DFT results

Ge6 Hf1 Ni6 (P6/mmm, No. 191), -0.75% biaxial strain in the (0001) plane by HSE06 → theoretical Eg 0.00 eV
tin(IV) selenide (SnSe2) (R-3m, No. 166) by rev-vdW-DF2 (remark: doubtful: two programs disagree under rev-vdW-DF2) → theoretical Eg 0.02 eV [measured: SnSe2 (phase not stated): band gap = 1.0 eV (indirect, bulk)]
Co1 Si3 Zr1 (Cmmm, No. 65) by HSE03 → theoretical Eg 0.00 eV
Cu1 Lu1 O3 (Pm-3m, No. 221) by vdW-DF-cx → theoretical Eg 0.00 eV
Cu2 Mg4 Pd1 (R-3m, No. 166) by r2SCAN → theoretical Eg 0.00 eV
Mo2 S1 Se1 Te2 (P3m1, No. 156) by revTPSS → theoretical Eg 0.28 eV
Rb2Sb2SSe3 (P1) by HSE06 → theoretical Eg 2.19 eV
UPdAu4 (F-43m) by PBEsol+SOC → theoretical Eg 0.00 eV
Mo1 O12 W3 (I4mm, No. 107), -2.4% uniaxial strain along [100] by evGW0@r²SCAN → theoretical Eg 1.27 eV
C6H6In2F2O4 (P-1, No. 2), at 1 GPa by LDA → theoretical Eg 3.17 eV
CdGa3 (Cmmm) by HSE06 → theoretical Eg 0.00 eV
In2Al4As5Sb (P3m1), +1% biaxial strain in the (0001) plane by HSE06 → theoretical Eg 1.10 eV